First-principles data

Calculations on Pt₃SSe₅ (P31m) with vdW-DF2 yield a cell volume per atom of 24 A^3/atom.
Calculations on InPbSb (P63mc) with TM yield a cell volume per atom of 30 A^3/atom.